Relaxed structures from a DFT study of these cases:
- an O dangling bond (backed by two Al) with Cl in place of the O near the interface of amorphous Al2O3 on monolayer MoS2
- an O dangling bond (backed by two Al) near the interface of amorphous Al2O3 on monolayer MoS2

They can include metastable forms and reference structures, such as a clean host or a free molecule. Learned potentials proposed many of the starting structures, and made any amorphous part.

A periodic cell (Al60ClH7Mo16O93S32), relaxed in r2SCAN+rVV10:
209
Lattice="12.6898 0 0 0 10.9897 0 0 0 19.6064" pbc="T T T"
S 8.196 4.487 1.548
S 11.387 4.485 1.534
S 0.289 7.23 1.527
S 9.779 7.243 1.544
S 0.265 1.75 1.601
S 3.472 1.733 1.568
S 6.615 1.732 1.567
S 9.785 1.735 1.551
S 1.865 4.48 1.573
S 5.037 4.484 1.566
S 3.468 7.229 1.568
S 6.613 7.239 1.575
S 1.901 9.964 1.583
S 5.029 9.972 1.62
S 8.193 9.975 1.569
S 11.353 9.979 1.552
Mo 1.873 0.828 3.114
Mo 5.041 0.818 3.144
Mo 8.204 0.819 3.118
Mo 11.373 0.816 3.113
Mo 0.272 3.587 3.131
Mo 3.454 3.566 3.127
Mo 6.624 3.567 3.124
Mo 9.796 3.581 3.097
Mo 1.868 6.318 3.108
Mo 5.039 6.306 3.134
Mo 8.208 6.314 3.111
Mo 11.384 6.323 3.08
Mo 0.26 9.056 3.092
Mo 6.625 9.063 3.148
Mo 9.789 9.069 3.119
Mo 3.465 9.043 3.151
S 11.37 4.521 4.644
S 1.836 9.962 4.63
S 0.274 1.743 4.674
S 3.451 1.731 4.674
S 6.632 1.74 4.691
S 9.796 1.753 4.652
S 1.863 4.496 4.681
S 5.039 4.471 4.689
S 8.219 4.483 4.672
S 0.271 7.232 4.651
S 3.446 7.208 4.696
S 6.63 7.22 4.692
S 9.809 7.231 4.653
S 5.04 9.978 4.717
S 8.218 9.985 4.694
S 11.383 9.978 4.667
H 2.001 10.616 6.585
H 8.393 6.957 6.747
H 9.113 1.924 7.028
H 3.25 2.316 7.3
O 2.278 2.623 7.349
O 11.436 3.5 7.311
O 2.339 10.891 7.454
O 10.594 9.141 7.639
O 11.693 6.577 7.672
O 8.561 6.881 7.698
O 12.4 0.629 7.818
O 4.753 2.023 7.755
O 0.804 8.888 7.842
O 9.511 1.622 7.851
O 6.678 4.547 7.974
O 1.115 5.335 8.044
O 3.888 4.775 8.091
Al 12.046 4.889 8.095
Al 1.389 1.295 8.22
Al 11.302 2.018 8.159
Al 10.272 7.545 8.167
Al 12.046 9.861 8.203
Al 0.822 7.137 8.282
O 2.775 7.56 8.306
Al 5.285 3.594 8.372
O 4.593 9.867 8.432
Al 2.233 4.044 8.464
Al 2.577 9.363 8.461
Al 7.165 6.059 8.581
O 5.659 7.119 8.575
Al 5.197 0.593 8.669
Al 4.001 6.4 8.753
O 6.872 1.051 9.09
O 0.541 2.753 9.2
Al 8.587 1.381 9.369
Al 5.581 8.708 9.37
O 2.411 1.093 9.656
O 11.62 4.832 9.832
O 10.923 1.922 9.922
O 10.155 7.223 9.875
O 0.296 7.307 9.989
O 12.072 9.89 9.989
O 9.415 0.027 10.144
O 2.668 3.749 10.15
O 5.301 3.385 10.169
O 6.953 9.315 10.239
O 2.224 9.638 10.231
O 7.655 6.173 10.281
O 4.909 0.543 10.482
O 3.75 6.149 10.514
Al 1.661 2.367 10.642
O 8.063 2.558 10.602
Al 11.836 3.277 10.652
Al 11.582 6.406 10.731
Al 11.272 0.278 10.793
Al 6.242 1.918 10.824
Al 3.188 0.134 10.943
O 4.719 8.544 10.902
Al 0.635 8.845 10.894
Al 4.04 4.438 11.095
Al 8.295 10.086 11.071
Al 8.985 7.141 11.29
O 0.213 0.906 11.372
Al 3.479 7.538 11.638
O 0.541 3.234 11.827
Al 6.887 5.599 11.751
O 9.229 8.824 11.835
Al 5.698 9.915 11.762
O 7.114 0.147 11.983
Al 8.898 3.12 12.02
O 10.612 3.539 12.003
O 2.665 1.657 12.134
O 10.291 6.231 12.081
O 1.821 7.925 12.133
O 12.623 5.699 12.233
O 5.37 4.952 12.268
O 12.112 8.418 12.303
O 3.979 10.34 12.421
O 10.698 10.826 12.482
O 5.929 2.271 12.593
O 7.768 4.311 12.648
O 2.923 4.375 12.631
O 7.784 6.793 12.704
Al 0.803 1.529 12.9
Al 10.611 9.111 13.016
Al 1.054 4.428 13.079
Al 11.001 4.942 13.069
Al 0.515 7.166 13.121
O 8.889 1.798 13.156
O 6.264 8.993 13.218
O 4.066 7.116 13.327
Al 7.155 1.245 13.569
Al 3.259 2.693 13.608
Al 10.379 1.05 13.686
Al 6.142 3.809 13.658
O 1.465 0.022 13.779
Al 3.201 10.813 13.868
Al 3.433 5.579 14.013
O 12.057 1.549 14.068
O 1.53 2.85 14.128
Al 8.163 5.731 14.068
O 1.606 5.874 14.135
Al 4.953 8.383 14.191
O 12.232 4.344 14.292
O 9.694 4.814 14.29
O 4.395 3.867 14.471
O 9.515 8.649 14.457
O 12.139 7.146 14.648
O 3.794 1.283 14.652
O 6.969 2.619 14.774
O 6.61 5.25 14.771
Al 7.541 9.125 14.759
O 7.05 10.905 14.753
O 3.702 9.487 14.936
O 11.756 9.749 14.895
Al 0.318 10.933 15.095
O 9.839 0.445 15.202
Al 12.661 2.825 15.367
Al 0.1 5.634 15.649
O 6.046 8.281 15.56
O 8.495 6.592 15.684
Al 10.17 7.131 15.737
O 3.685 5.838 15.816
Al 9.981 4.343 16.007
Al 12.583 8.364 15.984
Al 10.1 9.803 16.005
O 10.886 2.828 16.213
Al 4.473 4.303 16.241
O 1.195 9.606 16.178
O 0.558 1.283 16.251
Al 4.151 1.409 16.405
O 11.055 5.677 16.385
O 8.308 9.641 16.416
Al 7.106 2.765 16.537
O 0.74 4.109 16.464
Al 2.921 9.512 16.516
Al 7.222 0.099 16.559
Al 7.158 5.487 16.551
O 0.993 6.982 16.615
Al 9.957 1.403 16.67
O 8.407 4.139 16.743
O 5.832 1.302 16.792
O 3.414 2.984 16.823
O 10.939 8.345 16.756
O 5.973 4.056 17.009
O 8.265 1.483 17.113
Al 2.653 6.579 17.105
O 3.055 0.19 17.191
Al 5.546 7.942 17.21
O 3.652 8.092 17.303
O 10.646 10.981 17.462
Al 2.023 3.8 17.616
Al 1.413 0.781 17.683
O 6.354 6.552 17.668
H 11.414 10.826 18.049
O 2.667 5.266 18.212
Cl 6.015 9.817 18.272
O 1.569 2.351 18.569
O 0.368 10.806 18.65
H 0.636 10.081 19.217
H 1.017 2.364 19.374

A periodic cell (Al60ClH7Mo16O93S32), relaxed in HSE06+D3(BJ):
209
Lattice="12.6898 0 0 0 10.9897 0 0 0 19.6064" pbc="T T T"
S 0.253 1.813 1.637
S 3.455 1.794 1.608
S 6.6 1.792 1.606
S 9.772 1.794 1.597
S 1.849 4.541 1.617
S 5.021 4.542 1.607
S 8.184 4.545 1.593
S 11.372 4.545 1.584
S 0.273 7.288 1.579
S 3.45 7.287 1.611
S 6.599 7.294 1.616
S 9.766 7.3 1.592
S 1.879 10.023 1.627
S 5.016 10.031 1.648
S 8.181 10.033 1.61
S 11.341 10.037 1.599
Mo 1.857 0.889 3.135
Mo 8.188 0.877 3.139
Mo 11.361 0.875 3.137
Mo 3.438 3.625 3.148
Mo 6.608 3.626 3.145
Mo 9.781 3.639 3.125
Mo 1.852 6.377 3.136
Mo 8.192 6.372 3.135
Mo 11.369 6.38 3.112
Mo 0.245 9.115 3.121
Mo 9.774 9.128 3.144
Mo 5.025 0.877 3.159
Mo 0.258 3.644 3.155
Mo 5.022 6.365 3.155
Mo 3.45 9.103 3.167
Mo 6.609 9.121 3.164
S 1.826 10.026 4.633
S 0.261 1.8 4.675
S 3.439 1.79 4.673
S 6.614 1.797 4.688
S 9.778 1.808 4.656
S 5.024 4.531 4.689
S 8.201 4.54 4.675
S 1.85 4.553 4.685
S 11.355 4.575 4.655
S 0.256 7.29 4.66
S 3.433 7.27 4.697
S 6.613 7.28 4.691
S 9.791 7.289 4.659
S 5.025 10.038 4.71
S 8.199 10.044 4.693
S 11.366 10.038 4.672
H 2.01 10.6 6.609
H 8.415 6.925 6.761
H 9.126 1.87 7.027
H 3.257 2.296 7.331
O 11.457 3.475 7.323
O 2.292 2.599 7.376
O 2.332 10.865 7.482
O 11.709 6.543 7.689
O 8.573 6.856 7.71
O 10.618 9.106 7.66
O 12.408 0.609 7.837
O 4.768 2.009 7.775
O 9.519 1.6 7.859
O 0.811 8.859 7.865
O 6.672 4.542 7.99
O 3.893 4.759 8.113
Al 12.064 4.856 8.114
O 1.128 5.311 8.067
Al 1.393 1.276 8.242
Al 11.308 1.998 8.164
Al 10.291 7.514 8.181
Al 12.059 9.838 8.223
Al 0.825 7.109 8.303
O 2.78 7.541 8.327
Al 5.291 3.58 8.391
O 4.602 9.86 8.439
Al 2.244 4.022 8.485
Al 2.569 9.34 8.483
Al 7.167 6.048 8.593
O 5.66 7.108 8.589
Al 5.207 0.58 8.686
Al 4.005 6.383 8.772
O 6.881 1.038 9.109
O 0.554 2.735 9.216
Al 8.6 1.363 9.38
Al 5.572 8.696 9.379
O 2.411 1.072 9.676
O 11.63 4.797 9.843
O 10.924 1.9 9.92
O 10.162 7.186 9.883
O 0.292 7.282 10.001
O 12.088 9.879 10.006
O 9.419 0.006 10.15
O 5.311 3.367 10.18
O 2.683 3.724 10.164
O 6.94 9.307 10.248
O 2.221 9.621 10.246
O 7.657 6.16 10.289
O 4.916 0.523 10.493
O 3.755 6.13 10.529
O 8.079 2.543 10.604
Al 1.67 2.35 10.657
Al 11.852 3.24 10.659
Al 11.584 6.37 10.735
Al 11.278 0.263 10.797
Al 6.26 1.902 10.825
Al 3.195 0.113 10.948
O 4.71 8.532 10.905
Al 0.637 8.815 10.902
Al 4.051 4.419 11.101
Al 8.295 10.065 11.071
Al 8.995 7.115 11.296
O 0.199 0.923 11.374
Al 3.477 7.522 11.641
O 0.556 3.225 11.832
Al 6.897 5.58 11.756
O 9.232 8.802 11.825
Al 5.701 9.91 11.751
O 7.123 0.133 11.979
Al 8.911 3.1 12.021
O 10.623 3.51 12.001
O 2.667 1.637 12.145
O 10.299 6.204 12.082
O 1.819 7.898 12.129
O 12.624 5.674 12.233
O 5.381 4.937 12.268
O 12.117 8.398 12.306
O 3.982 10.327 12.421
O 10.703 10.803 12.476
O 5.95 2.254 12.584
O 7.779 4.292 12.639
O 2.931 4.355 12.635
O 7.796 6.769 12.704
Al 0.805 1.523 12.902
Al 10.613 9.091 13.006
O 8.903 1.777 13.15
Al 1.059 4.412 13.082
Al 11.012 4.914 13.061
Al 0.513 7.14 13.112
O 6.266 8.984 13.203
O 4.065 7.106 13.326
Al 7.17 1.232 13.553
Al 3.254 2.682 13.609
Al 6.151 3.786 13.646
Al 10.389 1.028 13.676
O 1.462 0.012 13.768
Al 3.196 10.815 13.855
Al 3.438 5.564 14
O 12.059 1.532 14.063
O 1.53 2.836 14.126
Al 8.177 5.697 14.055
O 1.61 5.86 14.12
Al 4.948 8.389 14.169
O 12.238 4.325 14.287
O 9.704 4.781 14.274
O 9.516 8.635 14.441
O 4.405 3.845 14.457
O 3.791 1.274 14.644
O 12.135 7.125 14.634
Al 7.535 9.118 14.738
O 7.055 10.893 14.731
O 6.976 2.598 14.758
O 6.623 5.222 14.754
O 3.699 9.486 14.917
O 11.759 9.731 14.881
Al 0.318 10.916 15.081
O 9.844 0.423 15.186
Al 12.659 2.808 15.359
O 6.042 8.279 15.534
Al 0.097 5.615 15.636
O 8.513 6.558 15.66
Al 10.181 7.109 15.71
O 3.682 5.805 15.799
Al 9.983 4.325 15.989
Al 12.581 8.346 15.963
Al 10.097 9.78 15.98
O 0.556 1.264 16.237
O 10.883 2.808 16.201
Al 4.484 4.281 16.219
O 1.193 9.586 16.153
Al 4.154 1.392 16.391
O 11.057 5.657 16.368
O 8.303 9.627 16.391
Al 7.224 0.086 16.531
Al 7.111 2.746 16.515
O 0.739 4.09 16.451
Al 7.164 5.463 16.525
Al 2.916 9.497 16.491
Al 9.958 1.382 16.649
O 0.992 6.964 16.59
O 8.411 4.118 16.725
O 10.937 8.324 16.73
O 5.834 1.278 16.774
O 3.424 2.97 16.811
O 5.98 4.033 16.989
O 8.267 1.465 17.09
Al 2.65 6.558 17.077
O 3.051 0.174 17.17
Al 5.544 7.926 17.178
O 3.648 8.072 17.264
O 10.642 10.96 17.442
Al 2.028 3.785 17.594
O 6.35 6.534 17.622
Al 1.414 0.771 17.665
H 11.405 10.809 18.029
O 2.655 5.254 18.191
Cl 6.016 9.78 18.264
O 1.578 2.34 18.555
O 0.375 10.794 18.629
H 0.667 10.178 19.298
H 1.025 2.357 19.352
